Calculated properties

[rev-vdW-DF2] NH2 adsorbed on Ru(0001) precovered with 1.3 chd per nm², 1.59 nm² cell, chd: 1,3-cyclohexadiene (remark: the search may have missed a lower arrangement of the layer): shortest bond from adsorbate N to surface Ru = 2.12 Å, N-H bond length within the adsorbate = 1.02 Å